Calculated properties

Crystal; Space group; System; Method; Remark; Result
Co2Ni2GeSi3(1 1 0) surface; Fmm2; 11.0 Å slab; DFT-HSE06; -; "density of states within about 0.2 eV of the Fermi level 0.133 states/eV per atom; largest spin moment on one atom 1.581 μB"
Ba3NiN2O; P4/mmm; -; DFT-r2SCAN; -; "lattice constant a 4.051 Å; lattice constant c 9.147 Å"
Sc3PtGa5(10-10) surface; P-62m; 5.7 Å slab; DFT-PBEsol; -; density of states within about 0.2 eV of the Fermi level 1.038 states/eV per atom
SnSi3C2Ge2; Fmm2; -; DFT-r2SCAN; -; density of states within about 0.2 eV of the Fermi level 0.235 states/eV per atom
Sr2RuH6(1 1 0) surface; Fm-3m; 8.0 Å slab; SevenNet-l3i5 (machine-learned potential); -; surface energy 0.42 J/m2
In6NP3As2; Cm; -; PET-MAD-S 1.6 (machine-learned potential); -; "shear modulus (Hill average) 30.13 GPa; Young's modulus (Hill average) 78.71 GPa; Poisson's ratio (Hill average) 0.306; Vickers hardness (empirical estimate) 4.550 GPa; longitudinal speed of sound in a polycrystal 4.504 km/s; transverse speed of sound in a polycrystal 2.380 km/s"
HfNAt; -; C incorporated on the N sublattice (CN) in a sheet, 1 out of 8; DFT (LDA); doubtful: it includes the strain energy of another functional's geometry; substitution energy 4.13 eV
MgSn2; R32; In incorporated on the Mg sublattice (InMg), 1 out of 8; DFT-PBEsol; doubtful; density of states within about 0.4 eV of the Fermi level 0.436 states/eV per atom